Calculated properties

- GaN(10-10), with one OH on each top Ga and one H on each top N, after replacing 4.1 OH per nm² by Br, 0.99 nm² cell: r²SCAN+rVV10 vacuum level shift relative to the unmodified surface, referenced to the electrostatic potential deep in the slab 0.80 eV
- ordered Hf0.5Zr0.5O2 in #7, Fe_Hf center, overall spin moment 5 μB when the defect charge is +1, 6 μB when it is 0: HSE06 (remark: the same atoms are lower as another defect; the spin is unsure; such barriers missed their lab check, and real ones can be far lower) classical electron capture barrier at charge +1 from the configuration coordinate diagram 2.17 eV